Within r²SCAN+D4, TaCO4 [Cmmm] (remark: without LO-TO splitting) is found to have a highest phonon wavenumber at q = 0 (without LO–TO splitting) of 1720 cm^-1.

Within DFT-r2SCAN, the rubidium titanium fluoride RbTiF5 [C2/m] (remark: without LO-TO splitting) is found to have a highest phonon wavenumber at q = 0 (without LO–TO splitting) of 640 cm^-1.

MgVO(PO4)F2 [Aea2] was studied in DFT-r2SCAN (remark: without LO-TO splitting), where its highest phonon wavenumber at q = 0 (without LO–TO splitting) equals 1146 cm^-1.

LaMgNSe [P3m1] was studied in DFT-r2SCAN (remark: without LO-TO splitting), where its highest phonon wavenumber at q = 0 (without LO–TO splitting) equals 575 cm^-1.

Within r²SCAN+rVV10, CsLi2PbCl5 [P4/mmm] (remark: without LO-TO splitting) is found to have a highest phonon wavenumber at q = 0 (without LO–TO splitting) of 373 cm^-1.

the lead sulfide PbS3 [P-42_1m] was studied in r²SCAN+rVV10 (remark: without LO-TO splitting), where its highest phonon wavenumber at q = 0 (without LO–TO splitting) equals 450 cm^-1.

CdSO4 [Cmcm] was studied in r²SCAN+D4 (remark: without LO-TO splitting), where its highest phonon wavenumber at q = 0 (without LO–TO splitting) equals 1237 cm^-1.

Within r²SCAN+rVV10, LiNbRhGa [F-43m] (remark: without LO-TO splitting) is found to have a highest phonon wavenumber at q = 0 (without LO–TO splitting) of 438 cm^-1.

Within DFT-HSE06, Al2Si2O7 [P-31m] (remark: without LO-TO splitting) is found to have a highest phonon wavenumber at q = 0 (without LO–TO splitting) of 1210 cm^-1.

the sodium hafnium fluoride Na7Hf6F31 [R-3] was studied in DFT-r2SCAN (remark: without LO-TO splitting), where its highest phonon wavenumber at q = 0 (without LO–TO splitting) equals 603 cm^-1.

LiGaCl4 [I-4] was studied in r²SCAN+rVV10 (remark: without LO-TO splitting), where its highest phonon wavenumber at q = 0 (without LO–TO splitting) equals 369 cm^-1.

Pd2TiTe2 [P-4m2] was studied in DFT-PBEsol (remark: without LO-TO splitting), where its highest phonon wavenumber at q = 0 (without LO–TO splitting) equals 241 cm^-1.

Within DFT-PBEsol, the lead titanium oxide Pb3TiO6 [P4bm] (remark: without LO-TO splitting) is found to have a highest phonon wavenumber at q = 0 (without LO–TO splitting) of 785 cm^-1.

the mercury vanadium oxide HgV2O6 [P-1] was studied in r²SCAN+rVV10 (remark: without LO-TO splitting), where its highest phonon wavenumber at q = 0 (without LO–TO splitting) equals 1005 cm^-1.

KSeO2F [P2_1/m] was studied in DFT-HSE06 (remark: without LO-TO splitting), where its highest phonon wavenumber at q = 0 (without LO–TO splitting) equals 936 cm^-1.

Within DFT-r2SCAN, the bismuth indium selenide BiInSe3 [R3m] (remark: without LO-TO splitting) is found to have a highest phonon wavenumber at q = 0 (without LO–TO splitting) of 193 cm^-1.